Simulation summary

Compound, Space group, Case, Functional, Remark, Result
NbMo3, P4/mmm, -, DFT (LDA), doubtful: it includes the strain energy of another functional's geometry, formation enthalpy -0.07 eV per atom
MnP-type ZrTe, Pnma, -, DFT (PBEsol), -, formation enthalpy -0.96 eV per atom
Fe6RuIr, P-6m2, 1 + 1 superlattice, DFT (r2SCAN), -, crystallographic density Dx 11.92 g/cm³; average nearest-neighbor distance 2.437 angstrom; unit cell dimension a 5.047 angstrom; c-axis lattice parameter 3.967 angstrom; mean nearest-neighbour (NN) distance of iridium for a coordination number of 12 2.513 angstrom; mean nearest-neighbour (NN) distance of ruthenium for a coordination number of 12 2.510 angstrom
PdNiCo₂Si₄, P1, 1 + 1 superlattice, LAK, doubtful: it includes the strain energy of another functional's geometry, formation enthalpy -0.16 eV per atom
Heusler AlNi₂Ta, -, -, PBEsol+DMFT, -, maximum long-time d-shell magnetic moment in the paramagnetic phase 0.058 μB; max. d-shell μ_inst 1.018 μB; quasiparticle mass renormalization 1.198
Zn₄Au₆NbTa, P4/mmm, 2 + 2 superlattice, MACE-MPA-0 (machine-learned potential), -, formation enthalpy -0.17 eV per atom
Ba2Sr2Pt2AuZn, P-6m2, 2 + 2 superlattice, PET-OMat-S (machine-learned potential), -, formation enthalpy -0.60 eV per atom
Mo₂AsP, Pmm2, 4 + 4 superlattice, DFT (r2SCAN), -, formation enthalpy -0.48 eV per atom
CsCl-type RuV, -, -, PET-OMat-S (machine-learned potential), -, formation enthalpy -0.22 eV per atom
CrVTi₁₀, P-62m, 1 + 1 superlattice, revTPSS, -, electronic density of states near the Fermi level (within about 0.4 eV) 1.411 states/eV per atom; degree of spin polarisation around EF 12.06 %; largest local spin magnetic moment μ_spin 2.705 μB
Co₄NbMn, F-43m, 1 + 1 superlattice, OFR2, -, net magnetic moment μ 1.38 Bohr magnetons per atom
Cd₃Zn₃Co₂Mg₄, R-3m, 1 + 1 superlattice, optPBE-vdW, doubtful: it includes the strain energy of another functional's geometry, formation enthalpy 0.02 eV per atom
CrRh3Zn2, P4/mmm, -, MACE-MPA-0 (machine-learned potential), -, Hill shear modulus 58.76 GPa; modulus of elasticity (Hill average) 157.9 GPa; second-order elastic constant C11 204.9 GPa; second-order elastic constant C12 151.0 GPa; second-order elastic constant C13 152.3 GPa; second-order elastic constant C33 193.2 GPa
PbAgSm, P6₃mc, -, v2-sregTM, -, electronic density of states near the Fermi level (within about 0.4 eV) 1.770 states/eV per atom; degree of spin polarisation around EF 71.82 %; largest local spin magnetic moment μ_spin 5.357 μB
Co₈N, Fm-3m, -, hybrid DFT (HSE06), -, calculated bandgap energy 0.00 eV
ZnMgSe₂, P-42₁m, 2 + 2 superlattice, hybrid DFT (HSE06), -, CBM effective mass 0.19 m0